First-principles data

rhombohedral Ga3Al5P4As4 in R3m, No. 160, neutral vacancy on the aluminum sublattice (V(Al)) (site 3 of 5), 48-atom cell, from the pure elements by PET-OMat-S (machine-learned potential) → defect formation energy 4.79 eV
orthorhombic NbNiSi in Imma, No. 74, neutral vacancy on the niobium sublattice (V(Nb)), 36-atom cell, from the pure elements by r²SCAN+rVV10 → defect formation energy 3.21 eV
Rb2TeO4 in I4/mmm, neutral H interstitial, 35-atom cell, from the pure elements by r²SCAN → defect formation energy 0.20 eV
HgZnSe2 in P-4m2, neutral O interstitial, 32-atom cell, from the pure elements by r²SCAN+D3(BJ)-ATM (remark: doubtful: it includes the strain energy of another functional's geometry) → defect formation energy -0.05 eV
trigonal In7Sn2 in P-31m, No. 162, neutral vacancy on the indium sublattice (V(In)) (next to 6 In and 6 Sn), 27-atom cell, In-rich by HSE06 (remark: doubtful: it includes the strain energy of another functional's geometry) → defect formation energy 0.15 eV
hexagonal Ta2NbWS8 in P-6m2, No. 187, neutral hydrogen in an interstitial position (H(i)), 36-atom cell, from the pure elements by r²SCAN+D3(BJ) → defect formation energy -0.60 eV
cubic TiTaCr4 in F-43m, No. 216, neutral vacancy on the chromium sublattice (V(Cr)), 24-atom cell, from the pure elements by PBEsol → defect formation energy 3.26 eV
hcp Cd in P63/mmc, neutral Cd vacancy, 36-atom cell, from the pure elements by MACE-MPA-0 (machine-learned potential) → defect formation energy 0.29 eV; vs experiment: Cd (P63/mmc): vacancy formation energy 38 kJ/mol
InCr3VTe8 in R3m, neutral Te vacancy (next to 3 Cr and 1 In), 26-atom cell, from the pure elements by MACE-MPA-0 (machine-learned potential) → defect formation energy 1.73 eV
tetragonal Ca3MgAg2 in P4/mmm, No. 123, neutral vacancy on the magnesium sublattice (V(Mg)), 24-atom cell, from the pure elements by PBEsol → defect formation energy 0.73 eV
Sr2PtH4 in I4/mmm, neutral H vacancy (1-fold site), 35-atom cell, from the pure elements by HSE06 (remark: doubtful: it includes the strain energy of another functional's geometry) → defect formation energy 1.67 eV
monoclinic Ba5SnS6 in C2/m, No. 12, neutral interstitial barium (Ba(i)), 36-atom cell, from the pure elements by AM05 (remark: doubtful: it includes the strain energy of another functional's geometry) → defect formation energy -0.54 eV
MgInCl3 in Pm-3m, neutral Cl-on-In antisite, 40-atom cell, from the pure elements by rev-vdW-DF2 (remark: doubtful: it includes the strain energy of another functional's geometry) → defect formation energy 3.34 eV
tetragonal BaAg2CuF8 in I-4, No. 82, neutral interstitial copper (Cu(i)), 24-atom cell, from the pure elements by r²SCAN+rVV10 (remark: doubtful: it includes the strain energy of another functional's geometry) → defect formation energy -2.06 eV
tetragonal MgZn2S3 in I-4m2, No. 119, neutral vacancy on the magnesium sublattice (V(Mg)), 30-atom cell, from the pure elements by HSE06 (remark: doubtful: it includes the strain energy of another functional's geometry) → defect formation energy 6.48 eV
monoclinic Hf3TiC2N2 in C2/m, No. 12, neutral interstitial nitrogen (N(i)), 48-atom cell, from the pure elements by PBEsol → defect formation energy 3.20 eV
trigonal Sc3CoAl3Sn2 in P31m, No. 157, neutral vacancy on the aluminum sublattice (V(Al)), 27-atom cell, from the pure elements by PET-OMat-S (machine-learned potential) → defect formation energy 1.93 eV
T2-Ta5B2Si in I4/mcm, neutral Ta vacancy (9-fold site), 32-atom cell, from the pure elements by PBEsol → defect formation energy 4.80 eV
tetragonal Ir5Ge7 in I4mm, No. 107, neutral antisite iridium on the germanium sublattice (Ir(Ge)) (5-fold site), 36-atom cell, Ge-rich by r²SCAN → defect formation energy 3.78 eV
trigonal Y3SeS2 in P-3m1, No. 164, neutral interstitial sulfur (S(i)), 24-atom cell, from the pure elements by MS-B86bl (remark: doubtful: it includes the strain energy of another functional's geometry) → defect formation energy 1.50 eV
tetragonal Sc2ZrZn in P4/mmm, No. 123, neutral antisite scandium on the zirconium sublattice (Sc(Zr)), 32-atom cell, from the pure elements by HSE06 (remark: doubtful: it includes the strain energy of another functional's geometry) → defect formation energy 0.06 eV
tetragonal AgCu2 in I4/mmm, No. 139, neutral vacancy on the silver sublattice (V(Ag)), 27-atom cell, Cu-rich by SevenNet-l3i5 (machine-learned potential) → defect formation energy 1.15 eV
rhombohedral Al7As6Sb in R3m, No. 160, neutral interstitial arsenic (As(i)), 42-atom cell, from the pure elements by r²SCAN → defect formation energy 2.99 eV
monoclinic Au4InSb in P2/c, No. 13, neutral antisite indium on the gold sublattice (In(Au)) (site 2 of 2), 24-atom cell, from the pure elements by LDA (remark: doubtful: it includes the strain energy of another functional's geometry) → defect formation energy -0.36 eV
orthorhombic ordered In0.75Al0.25N in Pmn21, No. 31, neutral vacancy on the nitrogen sublattice (V(N)) (site 3 of 4), 32-atom cell, from the pure elements by PBEsol → defect formation energy 1.45 eV
Cd6ZnTe7 in R3m, neutral Cd-on-Te antisite (site 7 of 7), 42-atom cell, from the pure elements by SevenNet-0 (machine-learned potential) → defect formation energy 1.52 eV
tetragonal La2Zn4GaAl3 in P-4m2, No. 115, neutral antisite zinc on the lanthanum sublattice (Zn(La)), 30-atom cell, from the pure elements by BEEF-vdW (remark: doubtful: it includes the strain energy of another functional's geometry) → defect formation energy 3.91 eV
VPd6Sb in P4/mmm, neutral Sb-on-V antisite, 32-atom cell, from the pure elements by PBEsol → defect formation energy -0.33 eV
trigonal La3Cu8Zn in P3m1, No. 156, neutral vacancy on the copper sublattice (V(Cu)) (next to 6 Cu, 5 La and 1 Zn), 36-atom cell, from the pure elements by PBEsol → defect formation energy 0.94 eV
trigonal Ti2TaB6 in P-31m, No. 162, neutral vacancy on the tantalum sublattice (V(Ta)), 54-atom cell, from the pure elements by PBEsol → defect formation energy 3.42 eV
In5GaTeSe5, neutral Te-on-Se antisite (site 2 of 5) in a sheet, 36-atom cell, from the pure elements by LDA (remark: doubtful: it includes the strain energy of another functional's geometry) → defect formation energy 0.36 eV
tetragonal LaZnSi in I-4m2, No. 119, neutral interstitial lanthanum (La(i)), 30-atom cell, from the pure elements by PET-OMAD-S (machine-learned potential) → defect formation energy 1.45 eV